Simulation summary

HSE12+SOC run on CuIrHf (Cmcm), +0.8% (010) biaxial strain finished: volume = 16.3 Å³ per atom
PBEsol run on In3CuPd4 (P4/mmm) finished: volume = 16.0 Å³ per atom
PET-OMAD-S (machine-learned potential) run on PdCa3As4 (Immm) finished: volume = 23.6 Å³ per atom
GFN1-xTB (tight binding) run on ordered In0.5Al0.5P (P-4m2), -1.5% (100) biaxial strain finished: volume = 23.4 Å³ per atom